reaction Ru(CH3)Cp(CO)2* → Ru(CH2)Cp(CO)2* + H* on Ru(0001) precovered with 6.3 CH3 per nm², surface cell area 1.59 nm² by harmonic transition-state theory on r2SCAN+rVV10//rev-vdW-DF2 (remark: the same calculation in rev-vdW-DF2 missed its lab check on clean surfaces' barriers; the barrier may be too high, as the path starts above the reactants' lowest state; the layer rearranges into a higher form than its reference, and a lower one may exist; the search may have missed a lower arrangement of the layer; any barrier to entering the layer is left out; may be too fast, as any rise to the separated fragments isn't counted) -> log10 of the reactive sticking coefficient at 300 °C, neglecting site blocking by the layer 0.0
reaction Ir(C2H4)2(acac)* → Ir(CH3C(O)CC(CH3)O)(C2H4)2* + H* on Ir(111) precovered with 7.4 O per nm², 1.61 nm² cell, acac: acetylacetonate by harmonic transition-state theory on RPBE//rev-vdW-DF2 (remark: may be too fast, as any rise to the separated fragments isn't counted) -> log10 of the reactive sticking coefficient at 300 °C, neglecting site blocking by the layer -33.3
the reaction SiH3Cl* → SiH3* + Cl* on Si-terminated tetragonal WSi2(112) precovered with 6.4 Br per nm², 1.24 nm² cell by harmonic transition-state theory on r2SCAN+rVV10//rev-vdW-DF2 (remark: the same calculation in rev-vdW-DF2 missed its lab check on clean surfaces' barriers; the layer has a lower arrangement that the search missed; the surface itself rearranges; the layer rearranges into a higher form than its reference, and a lower one may exist) -> log10 of the reactive sticking coefficient at 300 °C, neglecting site blocking by the layer -16.8
decomposition of surface-bound Si2Cl6 to surface-bound SiCl2SiCl3 and Cl on Si-terminated CoSi2(111) bearing an Cl precoverage of 8.1 per nm², surface cell area 1.12 nm² by harmonic transition-state theory on RPBE//rev-vdW-DF2 (remark: the saddle has no imaginary mode on a rigid slab; the surface itself rearranges; the layer rearranges into a higher form than its reference, and a lower one may exist; the saddle is mainly another motion than the bond's breaking; may be too fast, as any rise to the separated fragments isn't counted) -> log10 of the reactive sticking coefficient at 300 °C, neglecting site blocking by the layer -55.2
the reaction RhCl(CO)2* → RhCl(CO)* + CO* on Rh(111) precovered with 5.0 C2H5 per nm², 1.01 nm² cell by harmonic transition-state theory on RPBE//rev-vdW-DF2 (remark: the saddle has no imaginary mode on a rigid slab; may be too fast, as any rise to the separated fragments isn't counted) -> log10 of the reactive sticking coefficient at 300 °C, neglecting site blocking by the layer -7.9
reaction AlI3* → AlI2* + I* on Al-terminated θ-CuAl2(001) precovered with 3.8 (Cp) per nm², surface cell area 1.83 nm² by harmonic transition-state theory on optB88-vdW//rev-vdW-DF2 (remark: the same calculation in rev-vdW-DF2 missed its lab check on clean surfaces' barriers; the search may have missed a lower arrangement of the layer; no saddle, and the path may rise further; may be too fast, as any rise to the separated fragments isn't counted) -> log10 of the reactive sticking coefficient at 300 °C, neglecting site blocking by the layer -7.5
reaction MoH2Cp2* → MoH2(cyclo[CCHCHCHCH])(Cp)* + H* on Si-terminated tetragonal MoSi2(112) precovered with 7.3 H per nm², surface cell area 1.65 nm² by harmonic transition-state theory on RPBE//rev-vdW-DF2 (remark: may be too fast, as any rise to the separated fragments isn't counted) -> log10 of the reactive sticking coefficient at 300 °C, neglecting site blocking by the layer -18.0
loss of one H atom from adsorbed NH3 to the Mo(321) surface, leaving NH2* and H*, at a NH precoverage of 14.4 per nm², surface cell area 1.11 nm² by harmonic transition-state theory on RPBE//rev-vdW-DF2 (remark: the search may have missed a lower arrangement of the layer; any barrier to entering the layer is left out) -> log10 of the reactive sticking coefficient at 300 °C, neglecting site blocking by the layer -7.1